Computed values

Within r2SCAN+rVV10, the (100) surface of AlGe3O8 (space group Cmmm) is found to have a work function φ of 8.48 eV.